First-principles data

Task: estimate the r²SCAN result for IrCuGa2 (Cmme, #67).
Answer: permittivity at 633 nm (ε1) 13 and permittivity at 633 nm (ε2) 25

Q: What does r²SCAN give for dibismuth tetroxide (I4/m, #87)?
A: The permittivity at 633 nm (ε1) is 3.9 and the permittivity at 633 nm (ε2) is 0.45.

Q: What does r²SCAN give for Ag8ZnAl2 (C2/m, #12)?
A: The permittivity at 633 nm (ε1) is -14 and the permittivity at 633 nm (ε2) is 8.6.

Task: estimate the r²SCAN result for Fe6NiGaN2 (Fm-3m, #225).
Answer: permittivity at 633 nm (ε1) 4.4 and permittivity at 633 nm (ε2) 15

Q: What does r²SCAN give for VNi6Cu2 (P-62m, #189)?
A: The permittivity at 633 nm (ε1) is -7.1 and the permittivity at 633 nm (ε2) is 29.

Q: What does r²SCAN give for Sc2CuGa (Fm-3m, #225)?
A: The permittivity at 633 nm (ε1) is 1.8 and the permittivity at 633 nm (ε2) is 15.

Q: What does r²SCAN give for Zr6FeAu2 (P-62m, #189)?
A: The permittivity at 633 nm (ε1) is -2.8 and the permittivity at 633 nm (ε2) is 20.

Task: estimate the r²SCAN result for D019 Ti3In (P63/mmc, #194).
Answer: permittivity at 633 nm (ε1) -0.18 and permittivity at 633 nm (ε2) 21

Task: estimate the r²SCAN result for Nb5W4Mn (P4/mmm).
Answer: permittivity at 633 nm (ε1) -4.2 and permittivity at 633 nm (ε2) 22

Q: What does r²SCAN give for Pt5Cu3 (R-3m, #166)?
A: The permittivity at 633 nm (ε1) is -16 and the permittivity at 633 nm (ε2) is 17.

Task: estimate the r2SCAN+rVV10 result for Ca2Bi (P4/nmm, #129).
Answer: permittivity at 633 nm (ε1) 10 and permittivity at 633 nm (ε2) 6.3

Q: What does r²SCAN give for Nb3V (Fm-3m, #225)?
A: The permittivity at 633 nm (ε1) is -1.4 and the permittivity at 633 nm (ε2) is 24.

Q: What does r²SCAN give for PdCuZnIn (F-43m, #216)?
A: The permittivity at 633 nm (ε1) is -7.4 and the permittivity at 633 nm (ε2) is 1.5.

Q: What does r2SCAN+rVV10 give for La2YInN (P4/mmm, #123)?
A: The permittivity at 633 nm (ε1) is -1.5 and the permittivity at 633 nm (ε2) is 17.

Q: What does r²SCAN give for HfTa2Si2 (P4/mbm)?
A: The permittivity at 633 nm (ε1) is 3.2 and the permittivity at 633 nm (ε2) is 25.

Task: estimate the r²SCAN result for AgAu2Zn (Cmmm).
Answer: permittivity at 633 nm (ε1) -16 and permittivity at 633 nm (ε2) 6.7

Task: estimate the r²SCAN result for Mg3Ga2Al (Ibam, #72).
Answer: permittivity at 633 nm (ε1) -6.2 and permittivity at 633 nm (ε2) 59

Task: estimate the r2SCAN+rVV10 result for Sr4Pd3Bi8 (P-4m2, #115).
Answer: permittivity at 633 nm (ε1) -7.1 and permittivity at 633 nm (ε2) 6.4

Q: What does r2SCAN+rVV10 give for La3CTe2 (C2/c, #15)?
A: The permittivity at 633 nm (ε1) is 10 and the permittivity at 633 nm (ε2) is 7.2.

Task: estimate the r²SCAN result for Cu3Ag2Al2 (C2/m).
Answer: permittivity at 633 nm (ε1) -8.0 and permittivity at 633 nm (ε2) 11

Q: What does r²SCAN give for Sc6Ni5Zn (Cmmm, #65)?
A: The permittivity at 633 nm (ε1) is 0.27 and the permittivity at 633 nm (ε2) is 6.8.

Q: What does r²SCAN give for TiFeCo6 (P4/mmm)?
A: The permittivity at 633 nm (ε1) is -3.6 and the permittivity at 633 nm (ε2) is 33.

Q: What does r²SCAN give for ScNi2Zn2 (C2/m, #12)?
A: The permittivity at 633 nm (ε1) is -1.6 and the permittivity at 633 nm (ε2) is 19.

Q: What does r²SCAN give for NiCu2Al3 (Cmmm, #65)?
A: The permittivity at 633 nm (ε1) is -3.2 and the permittivity at 633 nm (ε2) is 31.

Q: What does r²SCAN give for Sc3InCN (P-3m1, #164)?
A: The permittivity at 633 nm (ε1) is -1.1 and the permittivity at 633 nm (ε2) is 13.

Task: estimate the r²SCAN result for Y2Pt4In3Ge (P-4m2, #115).
Answer: permittivity at 633 nm (ε1) -7.2 and permittivity at 633 nm (ε2) 17

Q: What does r²SCAN give for Pd3Sn2Sb (Cmcm, #63)?
A: The permittivity at 633 nm (ε1) is -12 and the permittivity at 633 nm (ε2) is 15.

Q: What does r²SCAN give for Ba2AgAu6Si (R-3m)?
A: The permittivity at 633 nm (ε1) is -4.1 and the permittivity at 633 nm (ε2) is 12.

Task: estimate the r²SCAN result for Th2CP (R-3m, #166).
Answer: permittivity at 633 nm (ε1) 6.2 and permittivity at 633 nm (ε2) 9.0

Q: What does r²SCAN give for Hf2NiIr (P21/m, #11)?
A: The permittivity at 633 nm (ε1) is -2.2 and the permittivity at 633 nm (ε2) is 21.

Q: What does r²SCAN give for Cu2AgAu6 (C2/m)?
A: The permittivity at 633 nm (ε1) is -9.2 and the permittivity at 633 nm (ε2) is 5.4.

Task: estimate the r²SCAN result for Ti3W (Cmcm, #63).
Answer: permittivity at 633 nm (ε1) -2.3 and permittivity at 633 nm (ε2) 15